According to DD-PBE0 on HSE06 geometries, lanthanum on the hafnium site in monoclinic HfO2 (space group P21/c, No. 14) (charge +2, spin 3/2, about C1 symmetry, nucleus: Hf with 7 O at 2.05 to 2.18 Å, 7.86 Å from the atom with the most spin) (remark: a lower, rearranged state exists) has a net spin within the atom's Voronoi cell of -0.022 electrons.
According to r²SCAN on HSE06 geometries, carbon on the boron site adjacent to carbon on the nitrogen site in h-BN (space group P63/mmc, No. 194) (at the measured lattice, charge -1, spin 1/2, about C2v symmetry, nucleus: C with 1 C at 1.40 Å and 2 N at 1.41 to 1.42 Å, part of the defect and with the most spin) has a net spin within the atom's Voronoi cell of 0.427 electrons.
At the HSE06 level, rhodium at an interstitial site in Si (charge +1, spin 1, about Td symmetry, nucleus: Si with 4 Si at 2.36 to 2.40 Å and 1 Rh at 2.75 Å, 2.75 Å from the atom with the most spin, mean of 6 alike) shows a net spin within the atom's Voronoi cell of 0.024 electrons, a l = 0 projected spin population in the atom's PAW sphere of 0.001 electrons, a net p-electron spin within the atom's projector augmented-wave sphere of 0.004 electrons and a N_d↑ − N_d↓ in the atom's PAW sphere of 0.005 electrons.
At the r²SCAN on HSE06 geometries level, Mg on Hf's site next to W on Hf's site in HfZrO4 (space group Pc) (polar orthorhombic phase, Hf and Zr in alternate (001) planes, charge -1, spin 1/2, about C1 symmetry, nucleus: Zr with 7 O at 2.02 to 2.26 Å, 3.44 Å from the atom with the most spin) shows a net spin within the atom's Voronoi cell of 0.005 electrons.
At the HSE06 level, vanadium on the silicon site in 4H-SiC (4H polytype, charge -1, spin 1, on the quasi-cubic site of Si, about C3v symmetry, nucleus: Si with 4 C at 1.88 to 1.90 Å, 4.39 Å from the atom with the most spin, mean of 3 alike) shows a net spin within the atom's Voronoi cell of 0.000 electrons.
According to DD-PBE0 on HSE06 geometries, osmium on the zirconium site in monoclinic ZrO2 (space group P21/c, No. 14) (charge +1, spin 3/2, about C1 symmetry, nucleus: Os with 6 O at 1.90 to 2.04 Å, part of the defect and with the most spin) has a net spin within the atom's Voronoi cell of 2.093 electrons.
According to r²SCAN on HSE06 geometries, a substitutional rhodium dopant in cubic diamond (C) (charge 0, spin 1/2, about C3v symmetry, nucleus: C with 3 C at 1.48 to 1.52 Å and 1 Rh at 1.83 Å, 3.09 Å from the atom with the most spin, mean of 3 alike) has a net spin within the atom's Voronoi cell of 0.029 electrons.
According to HSE06, nitrogen on the phosphorus site adjacent to hydrogen at an interstitial site in GaP (charge 0, spin 1/2, about C3v symmetry, nucleus: P with 4 Ga at 2.36 Å, 4.32 Å from the atom with the most spin, mean of 3 alike) has a net spin within the atom's Voronoi cell of -0.001 electrons and a net p-electron spin within the atom's projector augmented-wave sphere of -0.001 electrons.
At the HSE06 level, carbon on the silicon site adjacent to titanium on the silicon site in β-Si3N4 (space group P63/m, No. 176) (charge -1, spin 1/2, about Cs symmetry, nucleus: Si with 4 N at 1.73 to 1.74 Å, 4.74 Å from the atom with the most spin) shows a net spin within the atom's Voronoi cell of 0.001 electrons and a net p-electron spin within the atom's projector augmented-wave sphere of 0.001 electrons.
According to PBEsol on HSE06 geometries, calcium on the gallium site in GaN (charge 0, spin 1/2, about Cs symmetry, nucleus: Ga with 4 N at 1.94 to 1.96 Å, 3.4 Å from the atom with the most spin, mean of 2 alike) has a net spin within the atom's Voronoi cell of -0.001 electrons.
At the r²SCAN on HSE06 geometries level, a substitutional cadmium dopant in Ge (at the measured lattice, charge 0, spin 1, about C3v symmetry, nucleus: Ge with 3 Ge at 2.43 Å and 1 Cd at 2.51 Å, 4.17 Å from the atom with the most spin) (remark: probably depends on the cell's size; sensitive to the k-mesh) shows a net spin within the atom's Voronoi cell of 0.007 electrons.
According to PBEsol on HSE06 geometries, iron on the lanthanum site in hexagonal La2O3 (charge +3, spin 2, about C1 symmetry, nucleus: Fe with 4 O at 1.70 to 1.73 Å, part of the defect and with the most spin) (remark: this charge is never the stable one; a lower, rearranged state exists; not a gapped ground state in this method) has a net spin within the atom's Voronoi cell of 2.134 electrons.
At the r²SCAN on HSE06 geometries level, Pd on Ti's site in rutile TiO2 (space group P42/mnm) (charge -1, spin 1/2, about D2h symmetry, nucleus: Ti with 6 O at 1.87 to 2.00 Å, 3.58 Å from the atom with the most spin, mean of 4 alike) shows a net spin within the atom's Voronoi cell of 0.036 electrons.
At the PBEsol on HSE06 geometries level, nitrogen on the oxygen site adjacent to zirconium on the aluminum site in corundum (Al2O3) (charge -1, spin 1/2, about C1 symmetry, nucleus: Zr with 1 N at 2.06 Å and 5 O at 2.07 to 2.22 Å, part of the defect and with the most spin) shows a net spin within the atom's Voronoi cell of 0.643 electrons.